Computed values

PBEsol ΔSCF on r²SCAN+rVV10 geometries run on a-HfO₂ (6.7 F/nm²), Cl atom (bonded to B) of intact adsorbed BCl3, surface coverage 0.84 nm⁻² (remark: not checked against measurements; one small patch, and a learned potential made the glass; the surface is metastable, as it has a lower form) finished: Cl 2p3/2 BE shift (reference: Cl attached to B in BCl₃ vapor) = -2.31 eV